Simulation summary

Within AM05, As2 Ga7 P2 Sb3 in I4̄m2 (remark: doubtful: it includes the strain energy of another functional's geometry) is found to have a formation enthalpy of -0.22 eV per atom.
Within MACE-MPA-0 (machine-learned potential), Li2BaZrO4 in I-42m is found to have a softest optical mode frequency at q = 0 (negative if unstable) of 131.2 cm-1.
Within PBEsol, CaGa3Al in I4mm (at 8 GPa) (remark: without LO-TO splitting) is found to have a maximum zone-center phonon frequency (no LO-TO splitting) of 411 cm-1.
Ca1 Ga4 Ti2 in I4/mmm was studied in PET-OMAD-S (machine-learned potential), where its bulk modulus equals 80 GPa.
Al1 In1 O6 Sn1 Sr1 in R3 was studied in PBEsol, where its bulk modulus equals 102 GPa.
Cu2 Pd1 Sc2 in I4/mmm was studied in HSE06, where its average DOS within approximately ±0.2 eV of the Fermi level equals 0.397 states/eV per atom.
Within PET-MAD-S 1.6 (machine-learned potential), In2GeTe in I-42d is found to have a softest optical mode frequency at q = 0 (negative if unstable) of 39.29 cm-1.
Within r2SCAN, Ba1 La1 S2 in C2/m is found to have a mean atomic volume of 28.7 Å3/atom.
Within r2SCAN, Pb2 S1 Se3 Sn2 in R3m is found to have a mean atomic volume of 27.8 Å3/atom.
Nb1 O7 Sn2 Ta1 in Cm was studied in r2SCAN, where its static dielectric constant κ equals 34.6.
Within LDA, Ag2 Al1 B1 Se4 in I4̄ is found to have a mean atomic volume of 20.6 Å3/atom.
Within HSE06, Ni2 Pt3 in C2/m is found to have a mean atomic volume of 14.1 Å3/atom.